DFT results

According to r²SCAN, S migration along the Σ5 (210)[001] symmetric tilt grain boundary in fcc Ag (remark: this method missed its lab check; may depend on the cell's width) has an energy of the pair of substitutional S and a vacancy on Ag sites above the most stable state of S there of 0.12 eV.